Simulation summary

amorphous Al2O3 with 7.2 OH per nm², reaction Mo(cht)(CO)3 → Mo(cht)(CO)2* + CO (Mo(cht)(CO)3 = tricarbonyl(cycloheptatriene)molybdenum) at a full inhibitor layer of (dimethylamino)trimethylsilane (bound by SiMe3(NMe2) + H* → SiC3H9* + C2H7N; 2.7 per nm²), 1.11 nm² cell / r²SCAN+rVV10 (remark: a spectator ligand has slipped on or left its metal; one patch of a glass that a learned potential made; the slab has a lower form) / TS bond length of the reacting Mo–O pair: 2.55 Å / TS bond length of the reacting Mo–C pair: 3.02 Å
dried a-SiO₂ with strained, exposed Si sites and 1.4 free OH/nm², reaction MoCl5 → MoCl4* + Cl* at a full inhibitor layer of aniline (bound by aniline → C6H6N* + H*; 1.4 per nm²), 1.45 nm² supercell / r²SCAN+rVV10 (remark: one patch of a glass that a learned potential made; the slab has a lower form) / TS bond length of the reacting Mo–O pair: 2.02 Å / TS bond length of the reacting Cl–Si pair: 2.25 Å / TS bond length of the reacting Mo–Cl pair: 2.57 Å / TS bond length of the reacting O–Si pair: 2.25 Å
amorphous Si₃N₄ with 4.3 NH₂ and 4.3 NH per 100 Å² of surface, reaction [C6H5O]* + MoO2Cl2 → Cl* + [C6H5O]MoO2Cl at a full inhibitor layer of phenol (bound by phenol → C6H5O* + H*; 1.7 per nm²), less one molecule per cell,, 1.16 nm² supercell / r²SCAN+rVV10 (remark: one patch of a glass that a learned potential made; the slab has a lower form) / TS bond length of the reacting Mo–O pair: 2.07 Å / TS bond length of the reacting Cl–Si pair: 2.27 Å / TS bond length of the reacting Mo–Cl pair: 3.19 Å / TS bond length of the reacting O–Si pair: 2.15 Å